r2SCAN meta-GGA predicts that a (100) slab of KSnH [Ama2] (film 14.0 angstroms in thickness) has an electron affinity of 2.8 eV.

DFT (PBEsol) gives Cu₇GaSi₂ [I4/mmm] a volume of 13 Å³ per atom.